Computed values

When HfTiCN in R3m, no. 160 is calculated with GGA-PBEsol, the bulk modulus is 268 GPa.
We ran r2SCAN meta-GGA on Ca3Sn2O7 in Pnma and found that its bulk modulus is 146 GPa.
We ran r2SCAN+rVV10 on GaAlSb2 in I-42d and found that its bulk modulus is 57 GPa.
When Cs2Cu2SnS4 in Fddd is calculated with r2SCAN meta-GGA, the bulk modulus is 15 GPa.